| Formula | Space group | Case | Functional | Remark | Result |
|---|---|---|---|---|---|
| Heusler Co2MnGa | Fm-3m | - | PBEsol+DMFT | - | highest long-lived on-site d-electron moment in the paramagnetic (PM) phase 3.290 μ_B; maximum instantaneous local moment of a d shell 3.502 μ_B |
| Mn2CoGa | F-43m | Bi substituting for Ga, 1 in 8 | PBEsol+DMFT | - | highest long-lived on-site d-electron moment in the paramagnetic (PM) phase 3.389 μ_B; maximum instantaneous local moment of a d shell 3.582 μ_B |
| HfZr4MoN6 | P3m1 | W substitutional on Zr (site 1 of 4), 1 out of 16 | PBEsol+DMFT | - | highest long-lived on-site d-electron moment in the paramagnetic (PM) phase 0.207 μ_B; maximum instantaneous local moment of a d shell 1.736 μ_B |
| ZrNiBi | F-43m | - | PBEsol+DMFT | - | highest long-lived on-site d-electron moment in the paramagnetic (PM) phase 0.020 μ_B; maximum instantaneous local moment of a d shell 0.966 μ_B; quasiparticle mass enhancement 1.062 |
| Ru4Zn2SnGe | P4/mmm | - | PBEsol+DMFT | - | highest long-lived on-site d-electron moment in the paramagnetic (PM) phase 0.183 μ_B; maximum instantaneous local moment of a d shell 1.433 μ_B |
| MnSbSe2Br(001) surface | Pnma | 12.7 Å thick | PBEsol+DMFT | not the ground state | highest long-lived on-site d-electron moment in the paramagnetic (PM) phase 4.839 μ_B; maximum instantaneous local moment of a d shell 4.856 μ_B |
| MgScMoO4 | Imma | Ta substitutional on Mo, 25% Ta substitution | PBEsol+DMFT | - | highest long-lived on-site d-electron moment in the paramagnetic (PM) phase 1.518 μ_B; maximum instantaneous local moment of a d shell 2.019 μ_B |
| D019 TiCo3 | P63/mmc | (10-10) surface, 8.7 Å film | PBEsol+DMFT | - | highest long-lived on-site d-electron moment in the paramagnetic (PM) phase 0.733 μ_B; maximum instantaneous local moment of a d shell 1.627 μ_B; quasiparticle mass enhancement 1.777 |
| Ti5MoMn6(001) surface | Immm | 18.7 Å thick | PBEsol+DMFT | - | highest long-lived on-site d-electron moment in the paramagnetic (PM) phase 1.161 μ_B; maximum instantaneous local moment of a d shell 2.320 μ_B; quasiparticle mass enhancement 1.593 |
| VWC2 | Imm2 | - | PBEsol+DMFT | - | highest long-lived on-site d-electron moment in the paramagnetic (PM) phase 0.236 μ_B; maximum instantaneous local moment of a d shell 1.745 μ_B; quasiparticle mass enhancement 1.163 |
| LaPd5Ge2 | C2/m | - | PBEsol+DMFT | - | highest long-lived on-site d-electron moment in the paramagnetic (PM) phase 0.019 μ_B; maximum instantaneous local moment of a d shell 0.736 μ_B; quasiparticle mass enhancement 1.024 |
| face-centered cubic Co | - | Hf on a lattice site, 12.5% Hf substitution | PBEsol+DMFT | - | highest long-lived on-site d-electron moment in the paramagnetic (PM) phase 0.807 μ_B; maximum instantaneous local moment of a d shell 1.689 μ_B |